Simulation summary

| crystal | space group | method | result | measured |
|---|---|---|---|---|
| Rb2CrMoF6 | Fm-3m | DFT-PBE | mass per unit volume 4.24 g cm⁻³; energy relative to competing phases 358 meV per atom; energy of cohesion 4.09 eV per atom; N(EF) 0.10 per eV per atom | - |
| RbTlBi2S4 | #166 | r2SCAN+rVV10 | cell volume per atom 27.5 Å³/atom | - |
| ordered K0.2Li0.8Br | #9 | DFT-r2SCAN | ΔEf -1.75 eV per atom | - |
| AlSbI6 | #12 | DFT-HSE06 | computed smallest direct band-gap energy Eg,dir 2.68 eV | - |
| Sr4CaPtTl2 | #69 | DFT-r2SCAN | ΔEf -0.55 eV per atom | - |
| YCrO4 | #141 | DFT-PBE | maximum magnetic moment on an individual atom 0.74 μB; Js 0.14 T; Fermi-level spin polarization magnitude 100 %; ferromagnetic stabilization energy relative to the lowest competing magnetic order 13 meV per magnetic atom | - |
| hexagonal Ge2Sb2Te5 | - | r2SCAN+rVV10 | exfoliation energy per unit area 18.8 meV Å⁻² | - |
| 4H-AgI | - | DFT-HSE06 | computed E_gap 2.57 eV | AgI (phase not stated): band gap 2.8 eV (298 K) |
| Nb4Ir4Be3Ga4 | #215 | DFT-r2SCAN | net magnetization 0.00 μB per atom | - |
| ordered SmOBr0.25Cl0.75 | #99 | DFT-PBE | ΔEf -3.00 eV per atom | - |
| Na2MgC4 | #115 | DFT-r2SCAN | r2SCAN high-frequency relative permittivity 2.41 | - |
| U2TaC3 | #166 | DFT-r2SCAN | ΔEf -0.48 eV per atom | - |